First-principles data

## CuCrO4 in P-1
r²SCAN+U+rVV10 results
enthalpy of formation: -1.33 eV atom⁻¹